Crystal  Space group  System  Theory  Remark  Result
SnSiO4  Cmmm  (010) surface, 9.7 Å film  PBE0@PBE  -  computed bandgap energy 3.80 eV
AgO4I  I-42m  (110) surface, 3.7 Å film  PBEsol  -  electron affinity χ 5.95 eV
anti-K2NiF4-type Sr4Sb2O  -  Bi replacing Sr (14-fold site), dopant: Bi, 25%  PBEsol  -  c-axis lattice parameter 16.39 Å; average distance from the impurity site to the 2 nearest atoms 2.605 Å; atomic volume change ΔΩ/Ω_0 -0.297 %
Fe4Co  R-3m, No. 166  -  PBE  -  largest on-site spin moment 2.585 μ_B
ordered Hf0.5Zr0.5  P-6m2, No. 187  (11-20) face, 4.8 Å thick layer  PBEsol  -  γ_surf 1.90 J/m²
W2Ta2SeSTe6  Pm  -  PBE  doubtful: it relaxed to a cell whose proportions differ from the given one's by over 8%  average DOS within approximately ±0.4 eV of the Fermi level 0.399 states/eV per atom
Cd5STe4  Cm  Sb substituting for Cd (site 4 of 5), 1 in 15  PET-OMat-S (machine-learned potential)  -  substitutional energy 1.84 eV
BiCuSeO  P4/nmm, No. 129  -  PET-OMAD-S (machine-learned potential)  -  mean atomic volume 16.9 Å³/atom
pyrite-type MgTe2  Pa-3, No. 205  -  LAK  -  computed bandgap energy 1.57 eV
rhombohedral AgSbTe2  -  Pb replacing Ag, substitution level 1/7  MACE-MPA-0 (machine-learned potential)  -  substitutional energy -0.24 eV
ordered In0.75Ga0.25Te0.5Se0.5  C2, No. 5  (100) face, 8.2 Å thick layer  PBEsol  doubtful: the cells may differ in a second way, such as a distortion that only some of them made, so their differences needn't come from the stated change  computed bandgap energy 0.37 eV
B27 FeB  -  (001) face, 6.0 Å thick layer  PBE  -  avg. NN distance r_NN 1.901 Å; separation of the film's two opposite outermost atomic planes 4.932 Å; shortest interatomic contact 1.670 Å